First-principles data

1. interstitial H in amorphous In-Ga-Zn oxide (In:Ga:Zn = 2:2:1): HSE06 (remark: a learned potential made the glass; not checked against measurements; the RPA puts such levels lower in energy; some of its traps are shallow in r2SCAN, and may ionise in a larger cell) inter-sample standard deviation of the +1/-1 thermodynamic charge transition level, between the lowest-energy sites of each charge state 0.23 eV